Computed values

compound; symmetry; case; method; remark; result; expt.
amorphous InGaZnO4 of low density (4.75 g/cm³); -; "Zn atom (neighbours O at 1.92 and 1.94 Å; H at 1.53 Å; nearest metal Zn at 2.87 Å; 1.53 Å from the defect) at an O vacancy holding one H (charge -1; as H on metal; the missing O was bonded to 2 In and 1 Zn; nearest metals In at 1.4 Å, In at 2.4 Å, Zn at 2.6 Å, Ga at 3.1 Å and In at 3.7 Å)"; LAK ΔSCF on r²SCAN geometries; "not checked against measurements; a learned potential made the glass; metals trap two of the electrons, and in HSE06 such forms are almost never as stable as charge +1; without the cell's charged background, about 0.2 eV higher per unit of positive charge"; core-level Zn 2p binding-energy shift (relative to its element's mean in the defect-free film) -0.80 eV; -
amorphous SiO2 with 4.1 OH per nm²; -; "reaction O-[C4H12NSi]* + MoO2Cl2 → O-MoOCl2(O[C4H12NSi])* at a full inhibitor layer of bis(dimethylamino)dimethylsilane (bound by SiMe2(NMe2)2 + H* → SiC4H12N* + C2H7N; 2.1 per nm²), 1.45 nm² cell"; HSE06-D3(BJ)//r²SCAN+rVV10; "not checked against measurements; one patch of a glass that a learned potential made; the slab has a lower form"; "transition-state energy (relative to the separated reactants) 1.21 eV; activation barrier (from the adsorbed state) 2.05 eV; reaction energy (from the separated reactants to the adsorbed products) -0.32 eV"; -
free pair of neutral helium atoms; -; lowest-energy state found, zero impact parameter, as a function of c.m. collision energy; scalar-relativistic PBE0; the same calculation in r2SCAN missed its lab check on noble gases' repulsion below 80 eV; "distance of closest approach (at 1 eV) 1.332 Å; distance of closest approach (at 3 eV) 1.066 Å; distance of closest approach (at 10 eV) 0.762 Å; distance of closest approach (at 30 eV) 0.4732 Å; distance of closest approach (at 100 eV) 0.2315 Å; distance of closest approach (at 300 eV) 0.1156 Å"; -
surface step SiI2OC(CH3)(CHC(CH3)(O))* → SiIOC(CH3)(CHC(CH3)(O))* + I* on the Co/Si-terminated CoSi(100) surface; -; -; harmonic transition-state theory on rev-vdW-DF2; "this method missed its lab check on barriers; an adsorbate has partly split; only an estimate, as no saddle converged"; "log10 of the forward rate constant in s⁻¹ (200 °C) 10.9; log10 of the forward rate constant in s⁻¹ (300 °C) 11.1; log10 of the forward rate constant in s⁻¹ (400 °C) 11.3"; -
wurtzite Al0.67Sc0.33N(0001) film sandwiched between two Pt(110) electrodes under short-circuit boundary conditions; -; thickness 8 cation planes, cation-ordered alloy (zigzag chains of the less abundant cation), fcc-Pt strained in plane to the ferroelectric, atomically sharp interfaces, monodomain; TASK on r²SCAN+rVV10 geometries; "the same calculation in r2SCAN+rVV10 missed its lab check; the electrode is strained by up to 6.5%; includes any change in the interface's bonding"; change in the electron barrier on polarization switching (pointing away from the electrode minus toward it) 0.19 eV; -
bulk Si (Fd-3m) containing Bi_Si defects at a site fraction of 1.56% (7.7×10²⁰ cm⁻³); -; periodic charge-neutral doping, pristine r2SCAN lattice constants, SOC not included; LAK on r²SCAN geometries; "the same calculation in HSE06 missed its lab check; the mass is rough, as the band is strongly mixed"; "optical effective mass of the electrons 0.382 m_e; unscreened plasma energy 1.67 eV"; -
the reaction CCHCHCCCHO* → CCHCHCCCO* + H* on Ir(211); -; -; rev-vdW-DF2; not checked against measurements; reaction energy (each species adsorbed separately) -0.14 eV; -
Si–C bond cleavage by aqueous HF2⁻ in the low-k organosilicate cluster model Si(OSiH3)2(OH)-CH3; -; associative alternative to the lowest reaction path identified, at 1 M etchant with 3 more explicit waters; LC-ωPBE-D3(BJ)/SMD//B3LYP-D4; this method missed its lab check; Gibbs energy barrier at 25 °C (largest rise from the reactants or any minimum reached first) 171.6 kJ/mol; -
amorphous In-Ga-Zn-O (In:Ga:Zn = 4:1:1); -; "O atom (bonded to 1 In, 1 Ga and 1 Zn; 3.29 Å from the defect) at an O vacancy holding one H (charge -1; as H on metal; the missing O was bonded to 2 In, 1 Ga and 1 Zn; nearest metals Zn at 1.8 Å, In at 1.8 Å, Zn at 2.5 Å, In at 2.7 Å and In at 3.5 Å)"; HSE06 on r²SCAN geometries; "such values missed their lab check; a learned potential made the glass; it may ionize in a larger cell; metals trap two of the electrons, and in HSE06 such forms are almost never as stable as charge +1"; quadrupole coupling C_Q of ¹⁷O 6.03 MHz; -
otherwise H-covered Si(001)-2×1, with one C atom in the nearest like top site that isn't bonded to the site; -; reaction SiHCl3(g) → SiHCl2* + Cl* (dissociative adsorption) at the two atoms of one dimer (bare Si and bare Si), 2.36 nm² cell; transition-state theory on HSE06-D3(BJ)//r²SCAN+rVV10 with a ωB97M-V cluster correction; r2SCAN+rVV10 missed its lab check on barriers; "log10 of the rate of crossing the barrier in s⁻¹ (from the gas at 1 Torr, per free site, 400 °C) 2.7; log10 of the rate of crossing the barrier in s⁻¹ (from the gas at 1 Torr, per free site, 600 °C) 2.4; log10 of the rate of crossing the barrier in s⁻¹ (from the gas at 1 Torr, per free site, 800 °C) 2.3; log10 of the rate of crossing the barrier in s⁻¹ (from the gas at 1 Torr, per free site, 1000 °C) 2.3; log10 of the rate constant of crossing the barrier in s⁻¹ (from the adsorbed state, 400 °C) 9.7; log10 of the rate constant of crossing the barrier in s⁻¹ (from the adsorbed state, 600 °C) 10.2"; -
Pt; Fm-3m; free-standing 1.13 nm thick (111) film, 5 atomic layers; r²SCAN on rescaled PBEsol geometries; -; density of states at the Fermi level 2.52 states/(eV atom); -
amorphous SiOCN with 11 at.% H (Si40O40N18C10H14 model); -; reaction Si-C + HF → Si-F + H-C of one molecule with one Si-C bond, a single typical 1.84 Å bond between the attacked Si (bound to 1 O, 3 C) and the leaving C (bound to 2 H, 2 Si, angles to the bond 105°, 109°, 114°); r²SCAN+rVV10; "barely checked against measurements; the glass is a bond-switching model; probably about 0.2 eV too low, to judge by coupled cluster on molecules"; "transition-state energy (relative to the free gas and the empty glass) 1.52 eV; activation barrier (from the molecule's lowest state beside the bond) 1.01 eV"; -
AlCl3 adsorbed on bare Pd(111); -; coverage 0.95 per nm², intact; rev-vdW-DF2; -; shortest bond from adsorbate Al to surface Pd 2.55 Å; -
Si(100)-(2×1), with one F on each dimer atom; -; "B atom (in BCl2; bonded to 2 Cl, and to F of the surface) of reacted BCl3 (split into BCl2F (with F from the slab, with no bond to the surface) and Cl (on Si)), coverage 0.85 per nm²"; PBEsol ΔSCF on r²SCAN+rVV10 geometries; "not checked against measurements; other products may be lower; less sure, as electrons probably drifted into a level that the hole pulls down"; core-level B 1s binding-energy shift (relative to B bonded to 3 Cl in gaseous BCl3) -0.17 eV; -
O at an interstitial site in amorphous Ga-Zn oxide (Ga:Zn = 5:1 at. ratio); -; at the position where it settles into a peroxide moiety at charge 0, one O bridging Ga atoms at 1.93 and 1.95 Å, the other bridging Ga atoms at 2.02 and 2.04 Å; DD-PBE0; "a learned potential made the glass; not checked against measurements, and a related check on crystals missed; one site in one model; includes a lasting rearrangement of the glass"; "transition level below conduction band (0/-2) 2.34 eV; transition level above valence band (0/-2) 2.29 eV"; -
gas-phase dissociative ionization e⁻ + HfCl3(OMe) → HfCl2(OMe)⁺ + Cl + 2 e⁻; -; -; PBE0-D3(BJ)//ωB97X-D3(BJ); not checked against measurements; thermochemical threshold energy at 0 K 12.34 eV; -
dissociation of PbO⁺ into Pb and O⁺ in the gas phase; -; -; ωB97M-V//ωB97X-D3(BJ); "not checked against measurements; unsure, as CCSD(T) disagrees; an atom's spin-orbit lowering may be too small"; dissociation energy at 0 K 8.69 eV; -
Lu4NiGa12; Im-3m; crystal structure from r2SCAN; r²SCAN+SOC; -; product ρλ of resistivity and mean free path (constant mean free path) 34.1 ×10⁻¹⁶ Ω m²; -
amorphous In-Ga-Zn oxide (In:Ga:Zn = 1:3:2); -; "In atom (neighbours O at 2.10, 2.12, 2.15, 2.17, 2.25 and 2.32 Å; nearest metal Ga at 2.91 Å; 5.04 Å from the defect) at an O vacancy (charge +1; the missing O was bonded to 1 In, 1 Ga and 1 Zn; nearest metals Zn at 1.7 Å, Ga at 1.9 Å, In at 2.6 Å, Ga at 3.0 Å and Ga at 3.0 Å)"; r²SCAN; "a learned potential made the glass; this form is never the stable one in HSE06"; "net s spin on the atom (in its PAW sphere) 0.002 electrons; net p spin on the atom (in its PAW sphere) 0.002 electrons; net d spin on the atom (in its PAW sphere) 0.001 electrons"; -
OH adsorbed on fluorinated monoclinic ZrO2(-111), with 18.0 F per nm²; -; coverage 0.75 per nm², intact; HSE06-D3//r²SCAN+rVV10; "not checked against measurements; the surface is metastable, as it has a lower form"; adsorption energy (negative if bound) -0.66 eV; -
amorphous In-Ga-Zn-O (In:Ga:Zn = 2:1:1); -; "Ga atom (bonded to 4 O; 3.85 Å from the defect) at an O vacancy (charge 0; the missing O was bonded to 3 In and 1 Zn; nearest metals In at 1.8 Å, In at 2.0 Å, Zn at 2.1 Å, In at 2.6 Å and Ga at 3.3 Å)"; LAK on r²SCAN geometries; "such values missed their lab check; a learned potential made the glass"; quadrupole coupling C_Q of ⁷¹Ga -14.0 MHz; -
amorphous LaAlO3; -; reaction La-O + NH3 → La-NH2 + H-O of one molecule with one La-O bond, at one 2.33 Å bond picked as typical, with the attacked La bonded to 7 O, and the leaving O to 1 Al and 2 La at angles of 98° and 131° to the bond, with the molecule beside it, before it reacts; r²SCAN+rVV10; "a learned potential made the glass; other bonds change too"; "distance from the attacked La to the leaving O 2.41 Å; distance from the attacked La to the molecule's N 2.79 Å; distance from the molecule's N to the transferred H 1.02 Å; distance from the leaving O to the transferred H 1.78 Å"; -
an isolated pair of neutral H and S atoms; -; lowest electronic state found, relative to the separate atoms; scalar-relativistic ωB97M-V; not checked against measurements; "interaction energy (0.6 Å apart) 33.38 eV; interaction energy (0.7 Å apart) 17.36 eV; interaction energy (0.8 Å apart) 7.861 eV; interaction energy (0.9 Å apart) 2.289 eV; interaction energy (1 Å apart) -0.907 eV; interaction energy (1.1 Å apart) -2.653 eV"; -
SiClCH3(ads) → CH3(ads) + SiCl(ads) on TaSi2(10-12) with Si termination; -; -; optB88-vdW//rev-vdW-DF2; not checked against measurements; reaction energy (each species adsorbed separately) -0.20 eV; -
rock-salt ScBi; Fm-3m; -; RPBE; without dispersion, so weakly bound layers or chains may lie too far apart; lattice constant a 6.095 Å; a = 5.954 Å (NaCl type, X-ray diffraction)
Ti adatom on free-standing graphene with a H-passivated six-atom pore (one ring missing), one H on each of the 6 rim atoms; -; -; HSE06+rVV10 on r²SCAN+rVV10 geometries; not checked against measurements; barrier to pass through the sheet from where it lands 1.27 eV; -
the reaction Ru(dmbd)(CO)3* → Ru(CO)3* + dmbd* on Ru(0001); -; dmbd: 2,3-dimethylbutadiene; optB88-vdW//rev-vdW-DF2; "the same calculation in rev-vdW-DF2 missed its lab check; the path may rise further; only an estimate, as no saddle converged"; energy of the transition state relative to the gas-phase reactant -2.32 eV; -
the fourth intermediate in the aqueous cleavage of the Si-N bond of SiF3-NH2 (a cluster model of silicon nitride) by OH⁻; -; "3 further explicit waters, etchant at 1 mol/L, associative path; at this point: adduct"; ωB97M-V/SMD//B3LYP-D4; -; "Si-N Wiberg bond order (bond to the leaving group) 0.40; intrinsic atomic orbital charge on the central Si 1.97 e; intrinsic atomic orbital charge on the leaving N -0.77 e; Si-O Wiberg bond order (new bond) 0.91"; -
the reaction NO* → N* + O* on Al-terminated Al3Ti(110); -; -; rev-vdW-DF2; -; "N-O distance in the transition state (breaking bond) 1.64 Å; magnitude of the transition state's imaginary frequency (rigid slab) 475 cm-1; net Bader charge on the adsorbate in the transition state -2.54 e; zero-point correction to the forward barrier -0.04 eV"; -
F at the coincidence interface of Mo(110) with N-terminated wurtzite AlN(000-1); -; one solute atom per 0.84 nm², matched at 6:5 surface cells, rotated by 19.5°, AlN strained by 1.4% and -0.6%; GGA-PBEsol; "the same calculation in r2SCAN missed its lab check; an idealized interface, with no sites tried inside the AlN; a lower, rearranged form isn't counted; a lower, rearranged form on a fracture surface isn't counted; includes a transfer of charge that parted faces wouldn't have"; Rice-Wang change in the work of separation per solute atom (negative if embrittling) (solute on the AlN fracture surface) -0.47 eV; -
amorphous Ga-Zn mixed oxide with a molar Ga-to-Zn ratio of 2:1; -; "Ga atom (neighbours O at 1.80, 1.81, 1.83 and 1.89 Å; nearest metal Zn at 3.00 Å; 4.66 Å from the defect) at an O vacancy holding one H (charge 0; as H on metal; the missing O was bonded to 3 Ga; nearest metals Ga at 1.6 Å, Ga at 2.1 Å, Ga at 2.1 Å, Zn at 3.4 Å and Ga at 3.5 Å)"; LAK on r²SCAN geometries; "a learned potential made the glass; this form is never the stable one in HSE06"; "net s spin on the atom (in its PAW sphere) 0.003 electrons; net p spin on the atom (in its PAW sphere) 0.005 electrons; net d spin on the atom (in its PAW sphere) 0.001 electrons"; -
gas-phase dissociative ionization e⁻ + YCl2(NHMe) → YCl2 + NHMe⁺ (rearranged) + 2 e⁻; -; -; B2GP-PLYP-D3(BJ)//ωB97X-D3(BJ); not checked against measurements; thermochemical threshold energy at 0 K 9.93 eV; -